Calculated properties

* α-cristobalite SiO2 (101) with silanol number αOH = 4.9 nm⁻² (single silanols), O atom (in C2H7HfO2; bonded to C and Hf; accepting an H bond from O; one of 2 alike) of the adsorbed product of the step O-Hf(OMe)3* → O-HfH(OMe)2* + H2C=O (earlier: Hf(OMe)4 monomer binds at O-H and loses OMe as MeOH), adsorbed at a surface density of 0.61 × 10¹⁴ per cm²: HSE06 ΔSCF on r²SCAN+rVV10 geometries (remark: its lab check passed, but had no case like this; the product may have lower forms) EB(O 1s) (adsorbate-free surface E_vac = 0, calibrated to one experimental line) 537.11 eV, EB(O 1s) − EB(substrate O 1s) -0.84 eV